First-principles data

K2PdCl4 [P4/mmm] by r²SCAN, of the electrons alone → n 1.631; vs expt.: refractive index 1.71 (at 589 nm, in the basal plane)
niobium dioxide fluoride (NbO2F) [P-6m2] by PBEsol, of the electrons alone → n 2.058, birefringence Δn 0.508
CaZn2N2 [P-3m1] by r²SCAN, of the electrons alone, at long wavelengths → n 2.642, birefringence Δn 0.034
NaCaSbO4 [Pmc2_1] by r²SCAN, of the electrons alone, at long wavelengths → n 1.829, birefringence Δn 0.152